Task: estimate the r2SCAN result for PdB3 [P-3].
Answer: net spin moment 0.00 Bohr magnetons per atom